Formula, Symmetry, Theory, V/N [Å³ per atom]
SrLaPt2Sb2, No. 164, r2SCAN meta-GGA, 26.5
InTiNbO6, No. 77, r2SCAN meta-GGA, 11.7
Sr2NF, No. 166, r2SCAN meta-GGA, 18.8
CuBe2BS4, Pc, HSE06 hybrid DFT, 14.3